{"compound": "cubic Cu2CdSn3S8", "space_group": "P4332", "method": "r²SCAN+rVV10", "shear modulus [GPa]": 34, "elastic modulus [GPa]": 91}
{"compound": "tetragonal CdSn2As2(112)", "space_group": "I41/amd", "method": "r²SCAN+rVV10", "surface energy σ [J/m2]": 0.5}
{"compound": "schafarzikite (FeSb2O4)", "system": "u: Fe 4", "method": "r²SCAN+U with 4 eV on Fe", "overpotential for the oxygen evolution reaction (OER) [V]": 0.92, "ΔG_O* − ΔG_OH* [eV]": 1.21, "ΔG_OH* [eV]": 0.74}
{"compound": "triclinic Mg8Hg3CdSe12(323)", "space_group": "P1", "method": "r2SCAN", "surface energy σ [J/m2]": 0.4}
{"compound": "Sc2(CN2)3", "space_group": "R-3c", "method": "r2SCAN", "single-particle level of the hole polaron measured from the VBM [eV]": 1.06, "self-trapping energy for holes [eV]": 0.42}
{"compound": "trigonal Zr3TeCl7(0001)", "space_group": "P-3m1", "system": "slab: large", "method": "the study of adsorption in HSE06+D4 (starting from r²SCAN+rVV10's structures)", "E_ads of CO (HSE06+D4) [eV]": -0.13}
{"compound": "tetragonal HfMo2Al4", "space_group": "I4/mmm", "method": "r2SCAN", "shear modulus [GPa]": 89, "elastic modulus [GPa]": 224}
{"compound": "YSbSe3", "space_group": "Pnma", "system": "(001) surface", "method": "r²SCAN+rVV10", "ionisation energy I at the semilocal level [eV]": 5.54, "electron affinity (semilocal DFT) [eV]": 4.59}